{"compound": "m-ZrO2", "system": "carbon-for-oxygen substitution complexed with a titanium-for-zirconium substitution (C_{O}–Ti_{Zr}), charge +1, spin 1/2, on the O site with 3 Zr at a mean 2.09 Å, about C1 symmetry, nucleus: Zr with 6 O at 2.04 to 2.28 Å and 1 C at 2.39 Å, 2.39 Å from the atom with the most spin", "method": "DD-PBE0 on HSE06 geometries", "remark": "hardly checked against measurements for such a metal; this charge is never the stable one; the isotropic part is numerically unsure by about 3 MHz; the isotropic part lacks core polarization", "isotropic ⁹¹Zr HFCC [MHz]": -11.5}